Q: What does transition-state theory on ωB97M-V//r2SCAN+rVV10 give for tetrakis(tert-butoxo)hafnium adsorbed on a full inhibitor layer of bis(dimethylamino)dimethylsilane (bound by SiMe2(NMe2)2 + H* → SiC4H12N* + C2H7N; 2.1 per nm²), less one molecule per cell, on amorphous SiO<sub>2</sub> with 4.1 OH/nm² (1.45 nm² surface unit cell) (remark: not checked against measurements; crowded by its periodic images; one patch of a glass that a learned potential made; the reference layer relaxed to a lower form; the slab has a lower form; with estimated vibrations)?
A: The Arrhenius activation energy of molecular desorption at 250 °C is 1.13 eV, the log10 k<sub>des</sub> (k<sub>des</sub> in s⁻¹) for desorption of the intact molecule at 150 °C is 7.3, the log10 k<sub>des</sub> (k<sub>des</sub> in s⁻¹) for desorption of the intact molecule at 250 °C is 9.9 and the log10 k<sub>des</sub> (k<sub>des</sub> in s⁻¹) for desorption of the intact molecule at 350 °C is 11.7.